Calculations on Mg2CdS3 [Fdd2] with HSE06 yield a computed E_g of 3.59 eV.